Calculated properties

Hf4CN2 [I-4m2] by LDA+SOC → electronic DOS in a window of about ±0.4 eV centered on the Fermi energy 0.485 states/eV per atom